Task: estimate the HSE06 on r²SCAN geometries result for B on Si's site at the C core of the 90° Shockley partial in SiC in F-43m (Burgers vector 1/6⟨112⟩, line along ⟨110⟩, glide plane (111), core structure: glide set, with the double-period reconstruction, one defect per 12.3 Å of line) (remark: the same calculation in r2SCAN missed its lab check in Si).
Answer: binding energy to the dislocation (positive = attractive) for a mid-gap Fermi level, charge state 0 at the core and -1 in the bulk 0.79 eV, dislocation binding energy of the defect with charge +1, positive if attractive 2.67 eV, dislocation binding energy of the defect with charge 0, positive if attractive 1.51 eV and dislocation binding energy of the defect with charge -1, positive if attractive 0.54 eV